{"compound": "amorphous HfO2 with 6.7 F per nm²", "system": "reaction MoF6 → MoF5* + F* (with one of the surface's O pulled off it and onto the Mo in the product's settled form), 1.19 nm² cell", "method": "r2SCAN+rVV10", "remark": "not checked against measurements; one patch of a glass that a learned potential made; the slab has a lower form", "reaction energy from the separated reactants to the adsorbed products, with the surface annealed [eV]": -2.40}
{"compound": "amorphous Al2O3 with 7.2×10¹⁴ OH/cm²", "system": "reaction O-H* + Si(nPr)Cl3 → O-Si(nPr)Cl2* + HCl (Si(nPr)Cl3 = trichloro(propyl)silane), 1.11 nm² cell", "method": "optB88-vdW//r2SCAN+rVV10", "remark": "not checked against measurements; one patch of a glass that a learned potential made; other bonds change too; the slab has a lower form", "reaction energy from the separated reactants to the adsorbed products [eV]": -1.56, "overall reaction energy, separated reactants to separated products [eV]": -1.07, "desorption energy of the gaseous by-product [eV]": 0.49}
{"compound": "bare ruthenium(0001)", "system": "reaction Hf(NEtMe)4 → Hf(NEtMe)3* + NEtMe* (Hf(NEtMe)4 = tetrakis(ethylmethylamido)hafnium) at a full inhibitor layer of pyridine (bound by pyridine → pyridine*; 2.5 per nm²), 1.57 nm² cell", "method": "rev-vdW-DF2//r2SCAN+rVV10", "remark": "not checked against measurements; the inhibitors move aside, over an unknown barrier", "reaction energy from the separated reactants to the adsorbed products [eV]": -0.56}
{"compound": "the reaction Si(CH3)2(N(C(CH3)(NCH3))(CH3))* → Si(CH3)(N(C(CH3)(NCH3))(CH3))* + CH3* on Cu(111)", "method": "r2SCAN+rVV10//rev-vdW-DF2", "remark": "not checked against measurements", "ΔE_rxn (species adsorbed separately) [eV]": 0.84}